Calculated properties

| compound | space group | case | observed | method | remark | energy of formation [eV per atom] |
|---|---|---|---|---|---|---|
| Sr$_{4}$RhAu | Pmmn | superlattice with 2/2 periodicity | - | DFT (r2SCAN) | - | -0.38 |
| MnCoN$_{2}$ | P-4m2 | superlattice with 2/2 periodicity | - | optB86b-vdW | doubtful: it includes the strain energy of another functional's geometry | -0.31 |
| LaFeC$_{2}$ | Cc | - | - | hybrid DFT (HSE06) | doubtful: it includes the strain energy of another functional's geometry | -0.07 |
| AgHgGa2O4 | P-6m2 | - | - | DFT (r2SCAN) | - | -1.37 |
| Cu$_{3}$Sn | P6$_{3}$/mmc | - | Cu3Sn (phase not stated): formation enthalpy = -8 kcal/mol (298 K) | DFT (PBEsol) | - | -0.03 |
| NbS$_{2}$H | R3m | - | - | SCAN+rVV10 | - | -1.03 |
| Zr$_{2}$Ta$_{2}$FeCo | P422 | superlattice with 2/2 periodicity | - | DFT (PBEsol) | - | -0.19 |
| TaRh | P4/mmm | - | - | hybrid DFT (HSE06) | doubtful: it includes the strain energy of another functional's geometry | -0.61 |
| LiRuNiGa | F-43m | - | - | SevenNet-l3i5 (machine-learned potential) | - | -0.17 |
| Ti$_{3}$Sn | Pmmn | - | - | DFT (r2SCAN) | - | -0.32 |
| MoWPt4 | Pmmm | 1 + 1 superlattice | - | OFR2 | doubtful: it includes the strain energy of another functional's geometry | -0.37 |
| perovskite KZnF$_{3}$ | - | - | - | BLYP+D3(BJ) | doubtful: it includes the strain energy of another functional's geometry | -2.80 |
| BaAu$_{3}$Ga | I4mm | - | - | hybrid DFT (HSE06) | doubtful: it includes the strain energy of another functional's geometry | -0.54 |
| CrCoCuIn | P4/nmm | superlattice with 1/1 periodicity | - | BEEF-vdW | - | 0.21 |
| TlAlPAs | Pmm2 | - | - | MS1 | - | -0.21 |
| Fe2MnPt | P-6m2 | - | - | DFT (r2SCAN) | - | -0.04 |
| ScGaNb$_{2}$O$_{8}$ | P-1 | superlattice with 2/2 periodicity | - | hybrid DFT (HSE06) | - | -2.87 |
| La$_{4}$GePTe$_{2}$ | Cmmm | - | - | hybrid DFT (HSE06) | - | -1.60 |
| cubic CaGeO$_{3}$ perovskite | Pm-3m | - | CaGeO3 (triclinic, P-1): formation enthalpy = -1285.3 kJ/mol (298 K) | DFT (PBEsol) | - | -2.29 |
| W2Pd4CdAu | R-3m | 2 + 2 superlattice | - | PET-OMAD-S (machine-learned potential) | - | -0.05 |
| KGdS$_{2}$ | R-3m | - | - | SevenNet-0 (machine-learned potential) | - | -1.90 |
| InAl$_{2}$PSb$_{2}$ | Imm2 | - | - | rSCAN | doubtful: it includes the strain energy of another functional's geometry | -0.37 |
| MnSnNi$_{6}$ | P4/mmm | superlattice with 1/1 periodicity | - | DFT (PBEsol) | - | -0.14 |
| ZrTiMn$_{2}$Co$_{2}$ | P-4m2 | superlattice with 2/2 periodicity | - | DFT (PBEsol) | - | -0.30 |
| Cu$_{2}$AuGaSe$_{4}$ | I-42m | - | - | DFT (PBEsol) | - | -0.22 |
| M-type LuTaO$_{4}$ | C2/c | - | - | hybrid DFT (HSE06) | - | -3.35 |
| Ba3Sr3Sn2O2 | R-3m | 2 + 2 superlattice | - | MACE-MPA-0 (machine-learned potential) | - | -1.49 |
| Zr$_{4}$TeSe | C2/m | - | - | hybrid DFT (HSE06) | - | -0.84 |
| SnTe2 | P63mc | - | - | SOGGA | - | -0.14 |
| LiCuAl$_{2}$Se$_{2}$S$_{2}$ | C2 | superlattice with 1/1 periodicity | - | DFT (PBEsol) | - | -0.93 |
| YAsTe | Pnma | - | - | PET-MAD-S 1.6 (machine-learned potential) | - | -1.35 |
| MoO$_{3}$ | P6$_{3}$ | - | MoO3 (Pnma): formation enthalpy = -712 kJ/mol, or -1.84 eV/atom (298 K) | RPA@r2SCAN | - | -1.83 |